DFT results

Ba4SbAsO in I4mm, 300 K
functional: r²SCAN+rVV10
lattice thermal conductivity κL of an individual 100 nm crystallite along the a axis: 0.77 W/m·K
lattice contribution to the thermal conductivity along b within one grain of size 100 nm: 0.77 W/m·K
lattice thermal conductivity along the c axis within a single 100 nm grain: 0.44 W/m·K

SnAgHo in P63mc, holes in the valence band
functional: r²SCAN with spin–orbit coupling
remark: The undoped crystal's own electrons and holes change the coefficient by 10 μV/K or more up to 10²⁰ per cm³ at 300 K, up to 10²⁰ at 600 K and up to 10²¹ at 900 K, and the second set's often at heavier doping and lower temperature too. Those values, of which some even have their sign reversed, hang on the overlap, and on giving electrons and holes the same relaxation time. r2SCAN can close a real gap. In the DFT code and without spin-orbit coupling, HSE06 gives these bands no gap
S (600 K, doping 1e+18 cm⁻³): -25 μV/K
S (600 K, doping 1e+19 cm⁻³): -25 μV/K
S (600 K, doping 1e+20 cm⁻³): -24 μV/K
S (600 K, doping 1e+21 cm⁻³): 14 μV/K

CuSeO4 in P21/m
functional: r²SCAN
root mean square displacement (RMSD) of O along the crystallographic a axis at 298 K: 0.098 Å
rms displacement u_rms of O along [010] at T = 298 K: 0.102 Å
square root of the c-axis mean-square displacement (MSD) of O at 298 K: 0.107 Å

WSe2 in P-6m2, 600 K
functional: r²SCAN+rVV10
lattice thermal conductivity: 19 W/m·K
isotopically pure κph: 19 W/m·K
lattice thermal conductivity at a grain size of 100 nm: 10 W/m·K
lattice heat diffusivity: 9.6 mm²/s
constant-volume heat capacity: 1.95 MJ/(m³ K)
heat-capacity-weighted anharmonic phonon linewidth as a percentage of frequency: 0.49

AlCuY in P-62m
functional: r²SCAN
electron-phonon interaction constant λel-ph: 0.42
share of the total EPC constant due to the three lowest-frequency phonon branches: 23 %
superconducting Tc: 0.42 K
anisotropic superconducting transition temperature: 0.54 K
superconducting transition temperature from the McMillan formula: 0.49 K
Tc (Allen-Dynes): 0.50 K

VMgO2 in R-3m
functional: r²SCAN+U
average self-force constant of Mg: 183 N/m
average self-force constant of V: 242 N/m
average self-force constant of O: 195 N/m

BiSiTe3 in P-31m
functional: r²SCAN+rVV10 and r²SCAN
wavenumber of the most intense infrared band: 79 cm⁻¹
absolute infrared intensity of the most intense band: 646 km/mol
total infrared absorption intensity: 1391 km/mol
maximum polar-mode LO frequency ωLO: 354 cm⁻¹

Al2Cu2TeS3 in C2
functional: r²SCAN
remark: signs depend on the cell's orientation
piezoelectric coefficient e14: -0.01 C/m²
piezoelectric coefficient e16: 0.06 C/m²
piezoelectric coefficient e21: 0.09 C/m²
piezoelectric coefficient e22: -0.06 C/m²
piezoelectric coefficient e23: -0.09 C/m²
piezoelectric coefficient e25: -0.03 C/m²

Tl3PS4 in Pnma, 300 K
functional: r²SCAN+rVV10
lattice thermal conductivity κL of an individual 100 nm crystallite along the a axis: 0.28 W/m·K
lattice contribution to the thermal conductivity along b within one grain of size 100 nm: 0.28 W/m·K
lattice thermal conductivity along the c axis within a single 100 nm grain: 0.26 W/m·K

3R-MoTe2, CB electrons
functional: r²SCAN with spin–orbit coupling
remark: The undoped crystal's own electrons and holes change the coefficient by 10 μV/K or more up to 10¹⁹ per cm³ at 900 K, and the second set's often at heavier doping and lower temperature too. Those values hang on the gap, and on giving electrons and holes the same relaxation time. r2SCAN usually makes a gap too narrow. HSE06 gives these bands a gap of 1.18 eV
S (300 K, doping 1e+18 cm⁻³): -628 μV/K
S (300 K, doping 1e+19 cm⁻³): -430 μV/K
S (300 K, doping 1e+20 cm⁻³): -242 μV/K
S (300 K, doping 1e+21 cm⁻³): -88 μV/K

PbFCl-type LaSF, holes in the valence band
functional: r²SCAN with spin–orbit coupling
highest power factor normalised by the relaxation time at room temperature: 11 ×10¹⁰ W/(m K² s)
highest power factor normalised by the relaxation time at 600 K: 35 ×10¹⁰ W/(m K² s)
highest power factor normalised by the relaxation time at 900 K: 61 ×10¹⁰ W/(m K² s)

NaPO3 in P-1
functional: r²SCAN
αe: 2.72
electron polaron binding energy: 180 meV
electron polaron mass: 0.92 mₑ
Frohlich coupling strength for holes: 14.0
averaged LO-phonon energy ELO: 64 meV